Calculated properties

When SrZrO3 perovskite ((111) epilayer with -2% biaxial strain, sp. gr. P21/c) is calculated with r²SCAN+rVV10 (remark: not checked against measurements), the mean bond length of Sr is 2.631 Å, the shortest bond of Sr is 2.470 Å, the effective coordination number of Sr is 7.6, the largest displacement of Sr from its ideal site is 0.21 Å, the mean bond length of Zr is 2.085 Å and the shortest bond of Zr is 2.077 Å.
When gaseous SeI2 (name: selenium diiodide) is calculated with binary-encounter-Bethe (BEB) theory on Hartree-Fock orbitals with an ωB97M-V threshold (remark: not checked against measurements), the total electron-impact ionization cross section at 10 eV is 0.401 Å², the total electron-impact ionization cross section at 12 eV is 1.73 Å², the total electron-impact ionization cross section at 15 eV is 4.48 Å², the total electron-impact ionization cross section at 20 eV is 8.27 Å², the total electron-impact ionization cross section at 30 eV is 12.3 Å² and the total electron-impact ionization cross section at 50 eV is 14.5 Å².
We ran ωB97M-V//ωB97X-D3(BJ) on gaseous MoCl3(NEtMe) (name: trichloro(ethylmethylamido)molybdenum) (remark: the singlet is spin-contaminated, so the true gap is probably about twice this) and found that its electronic energy of the singlet relative to the triplet is 0.28 eV.
We ran transition-state theory on HSE06-D3(BJ)//r²SCAN+rVV10 on the reaction O-H* + MoO2Cl2 → O-MoO2Cl* + HCl at a full inhibitor layer of (diethylamino)trimethylsilane (bound by SiMe3(NEt2) + H* → SiC3H9* + C4H11N; 2.8 per nm²), less one molecule per cell, on a-SiO2 with a surface OH coverage of 4.1 per nm² (surface cell area 1.45 nm², p = 10 Pa) (remark: not checked against measurements; one patch of a glass that a learned potential made; the slab has a lower form; with estimated vibrations) and found that its Arrhenius activation energy of the reaction from the adsorbed state (400 °C) is 0.83 eV, its log10 of the rate constant of the reaction from the adsorbed state in s⁻¹ (400 °C) is 7.0, its log10 of the reverse rate constant in s⁻¹ (400 °C) is 8.5, its Arrhenius activation energy of desorption of the gaseous product (400 °C) is 0.38 eV, its log10 of the rate constant of desorption of the gaseous product in s⁻¹ (400 °C) is 12.3 and its log10 of the reaction probability per collision (400 °C) is -5.7.
When the gas-phase reaction Si(OMe)3(OSiH3) → Si(OMe)2(OSiH3) + OMe is calculated with ωB97M(2)//PBE0-D3(BJ) (remark: not checked against measurements), the bond dissociation enthalpy at 298 K is 520.0 kJ/mol.
When an interstitial Al atom in organosilicate glass (SiCOH) with 25% CH2 bridges (in the 0 charge state, mean over the most stable site of each cell) is calculated with r2SCAN (remark: not checked against measurements; the glass is a bond-switching model), the solution energy (against bulk Al) is 2.03 eV and the solution energy (against a free Al atom) is -1.56 eV.
When vacant O site in amorphous In–Ga–Zn oxide (In:Ga:Zn = 1:3:2) (simulation cell of 168 atoms, sample ID 2, Fermi level at the conduction band bottom, energies vs. ½O2) is calculated with r2SCAN (remark: a learned potential made the glass; not checked against measurements), the formation energy at the most stable site (charge 0) is 2.87 eV.
We ran RPBE//rev-vdW-DF2 on the dissociation of adsorbed SiH3I into adsorbed SiH2I and H on the Ni/Si-terminated NiSi(111) surface (remark: DFT didn't follow the whole path; the reactant is unbound in this method, so this means little) and found that its activation barrier from the adsorbed reactant is 0.31 eV.
We ran HISS on a Ge dangling bond (backed by three Ge) near the interface of GeO2 on Ge(001) (model 2) (2.3 Å into the Ge from interface 1, Fermi level at the VBM of Ge, against H2 molecules) (remark: one site in one model; not checked against measurements) and found that its formation energy from the H-passivated site (charge +1) is 1.10 eV, its formation energy from the H-passivated site (charge 0) is 0.95 eV and its formation energy from the H-passivated site (charge -1) is 1.22 eV.
When C2H6 adsorbed on Cl-terminated Si(100)-(2×1) with one Cl per dimer atom (adsorbed without dissociation, 0.85/nm²) is calculated with rev-vdW-DF2//r²SCAN+rVV10 (remark: not checked against measurements), the adsorption energy (negative if bound) is -0.15 eV.
We ran r²SCAN-D4//ωB97X-D3(BJ) on the gas-phase ion-pair formation e⁻ + InMe(OH)2 → InMe(OH)⁺ + OH⁻ + e⁻ (remark: not checked against measurements) and found that its thermochemical threshold energy at 0 K is 8.71 eV.
We ran r2SCAN on Zn at the Σ5 (210)[001] symmetric tilt grain boundary in fcc Rh (substitutional (Rh replaced), solute loading 1.24 atoms per nm²) and found that its shortest Zn-Rh distance is 2.38 Å, its Bader charge of the Zn solute is 0.45 e and its expansion normal to the boundary, relative to the clean one is -0.02 Å.
When a Ga atom (bonded to 6 O; 3.29 Å from the defect) at an O vacancy holding one H (charge +1; as H on metal; the missing O was bonded to 1 In and 2 Ga; nearest metals Ga at 1.8 Å, In at 2.0 Å, Ga at 2.7 Å, Ga at 3.0 Å and In at 3.2 Å) in amorphous indium gallium oxide with an atomic In:Ga ratio of 1:1 is calculated with r2SCAN (remark: such values missed their lab check; a learned potential made the glass), the quadrupole coupling C_Q of ⁷¹Ga is -12.6 MHz and the field-gradient asymmetry η is 0.62.
When the gas-phase DI channel e⁻ + SiF(NCO) → 2e⁻ + Si(NCO)⁺ + F is calculated with r²SCAN-D4//ωB97X-D3(BJ) (remark: not checked against measurements), the thermochemical threshold energy at 0 K is 13.32 eV.
We ran HSE06 on tetragonal (P42/nmc) ZrO2 doped with Y on 6.25% of the cation sites, with compensating vacancies on 1.56% and uncompensated vacancies on 3.12% of the O sites (stress-free, Zr30Y2O61 SQS supercell, one configuration) (remark: not checked against measurements) and found that its calculated band gap (counting any defect levels) is 2.02 eV.
When an O vacancy holding one H in amorphous InGaZnO4 (cooled at 3 K/ps) (charge +1, with H bonded to Ga at 1.70 Å, Zn at 1.79 Å, In at 2.41 Å, and 2.76 Å from the nearest O) is calculated with r2SCAN (remark: a learned potential made the glass; this method's wavenumbers just missed their lab check), the highest harmonic wavenumber of H is 1415 cm-1 and the Bader charge of H is -0.47 e.
We ran PBE0-D3(BJ)/SMD//B3LYP-D4 on the aqueous cleavage of the Si-F bond of Si(OH)3-F by OH⁻ (3 further explicit waters, etchant at 1 mol/L, associative path) (remark: this method missed its lab check; the change with temperature is unreliable) and found that its log10 of the Eyring rate per bond in s⁻¹ (80 °C, 1 mol/L of etchant) is 5.1.
We ran r²SCAN+rVV10//rev-vdW-DF2 on the aluminum boride AlB2 (P6/mmm, #191) (remark: not checked against measurements) and found that its harmonic free energy of formation at 200 °C is -0.060 eV/atom, its harmonic free energy of formation at 300 °C is -0.060 eV/atom and its harmonic free energy of formation at 400 °C is -0.060 eV/atom.
We ran PBEsol on wurtzite AlN with Zr on 6.25% of the cation sites and compensating vacancies on 2.08% of the cation sites ((0001) film at -2% biaxial strain, one quasi-random Al44Zr3N48 cell) (remark: not checked against measurements) and found that its static permittivity perpendicular to c (at fixed strain) is 8.65 and its static permittivity along c (at fixed strain) is 12.46.
When an O atom (bonded to 1 In and 2 Ga; 3.78 Å from the defect) at interstitial H (charge +1; as a hydroxyl; nearest metals In at 2.6 Å, Ga at 2.6 Å, In at 2.8 Å, In at 3.1 Å and In at 3.1 Å) in amorphous indium gallium zinc oxide with an atomic ratio of In:Ga:Zn = 3:2:1 is calculated with r2SCAN (remark: such values missed their lab check; a learned potential made the glass; includes a lasting rearrangement of the glass; the sign means little, as η is near 1), the quadrupole coupling C_Q of ¹⁷O is -4.47 MHz and the field-gradient asymmetry η is 0.96.
When polar orthorhombic (Pca21) ZrO2 with uncompensated vacancies on 1.56% of the O sites ((001) film at +2% biaxial strain, Zr32O63 cell, single domain, axis 1 the long one and 3 along the polarization as counted from fluorite) is calculated with PBEsol (remark: not checked against measurements), the piezoelectric constant e33 is -2.35 C/m², the piezoelectric constant e31 is -2.65 C/m², the piezoelectric constant e32 is -2.07 C/m², the piezoelectric constant e15 is -0.52 C/m² and the piezoelectric constant e24 is 0.62 C/m².
When the elementary step NH3* + * → NH2* + H* on Mo(110) is calculated with harmonic transition-state theory on optB88-vdW//rev-vdW-DF2 (remark: the same calculation in rev-vdW-DF2 missed its lab check on barriers), the log10 of the forward rate constant in s⁻¹ (200 °C) is 5.2, the log10 of the forward rate constant in s⁻¹ (300 °C) is 6.4, the log10 of the forward rate constant in s⁻¹ (400 °C) is 7.3, the log10 of the backward rate constant in s⁻¹ (300 °C, per site at unit coverages) is -0.9 and the log10 of the reaction probability per collision from the gas (300 °C) is -0.2.
When the gas-phase DI channel e⁻ + GeF3Br → 2e⁻ + GeF2Br⁺ + F is calculated with r²SCAN-D4//ωB97X-D3(BJ) (remark: not checked against measurements), the thermochemical threshold energy at 0 K is 14.35 eV.
We ran r²SCAN-D4/SMD//B3LYP-D4 on the attack of H3PO4 in water that splits the Ga–O bond of the anionic gallium silicate model cluster [Ga(OH)3–OSi(OH)3]⁻ (extra explicit waters: 3, etchant: 1 M, path: new group binds to the metal first) (remark: this method missed its lab check; the change with temperature is unreliable; the metal has fewer neighbors than in many solids, so may react far more easily than its film; the metal may hold too few waters; ωB97M-V's barriers on metals are below measured ones; forms with a further bridge, which can be much lower, were left out) and found that its log10 of the Eyring rate per bond in s⁻¹ (80 °C, 1 mol/L of etchant) is 8.2 and its log10 of the Eyring rate per bond in s⁻¹ (160 °C, 1 mol/L of etchant) is 9.0.
We ran LAK with a full core hole on r²SCAN geometries on an O atom (neighbours Zn at 2.05 Å (which has 6 O), In at 2.11 Å (5 O), In at 2.15 Å (5 O), In at 2.25 Å (6 O)) in amorphous indium gallium zinc oxide with an atomic ratio of In:Ga:Zn = 4:1:1 (defect-free, melt-quenched sample 1, broadened by 1 eV, energy scale aligned to the experimental peak of ZnO) (remark: not checked against measurements; a learned potential made the glass) and found that its peak cross-section of the O K-edge absorption (1st of 2 peaks) is 1.01 Mb and its peak cross-section of the O K-edge absorption (2nd of 2 peaks) is 0.75 Mb.
When C2H6 adsorbed on the Si-terminated (10-11) surface of hexagonal MoSi2 is calculated with rev-vdW-DF2, the C-H bond length within the adsorbate is 1.10 Å and the C-C bond length within the adsorbate is 1.53 Å.
When the gas-phase dissociation HSCH2CH2SH⁺ → CH2CH2SH⁺ (rearranged) + SH (parent molecule: 1,2-ethanedithiol) is calculated with ωB97M-V//ωB97X-D3(BJ) (remark: not checked against measurements), the dissociation energy at 0 K is 1.24 eV.
We ran r²SCAN+rVV10 on Re(B) in h-BN (P63/mmc, #194) (remark: this charge state isn't settled) and found that its Bader charge of the Re atom (defect charge -2) is 1.01 e.
When the (0001) I1 intrinsic stacking fault in gallium nitride GaN (P63mc, #186) (n = 10×10²⁰ cm⁻³) is calculated with HSE06 on r²SCAN geometries (remark: not checked against measurements), the fault energy is 25.8 mJ/m².
We ran transition-state theory on optB88-vdW//r²SCAN+rVV10 (no better than guessing on published processes) on the initial uptake of tricarbonyl(trimethylenemethane)ruthenium after the inhibitor aniline (100 Pa; a full layer wherever it stays) on bare W(110) versus amorphous SiO2 with 4.1 OH per nm² (precursor at 10 Pa) (remark: r2SCAN+rVV10 missed its lab check on sticking probabilities; first steps on ideal surfaces, not a film's selectivity; one patch of a glass that a learned potential made; the reference surface relaxed to a lower form; the slab has a lower form; this approach missed its lab check on selectivity; uptake on W(110) may be too high) and found that its log10 of the uptake rate on W(110) over that on SiO2 (150 °C) is 4.6.
When the gas-phase reaction MoO2Br2 + Si(NH2)(OSiH3)3 → MoO(NHSi(OSiH3)3)(OH)Br2 (second reactant: a molecular model of an amino group on oxide; surface modeled: silicon oxynitride) is calculated with ωB97X-D3(BJ) (remark: another of the model's groups binds in the highest saddle, which may lie too low), the activation entropy at 298 K and 1 bar (from separated reactants, singlet path) is -233.5 J/(mol K) and the zero-point contribution to the activation enthalpy (from separated reactants, singlet path) is -2.6 kJ/mol.
We ran HSE06 (relaxed in HSE06) on the F-for-O substitution in amorphous Ga-Zn oxide with 1 Ga to every 5 Zn (O site whose first shell was Zn at 1.89, 1.94, 1.96 and 2.19 Å, electron chemical potential at the CBM, atomic chemical potentials set by ½F2 and ½O2) (remark: a learned potential made the glass; not checked against measurements; one site in one model) and found that its formation energy (charge +1) is -0.75 eV.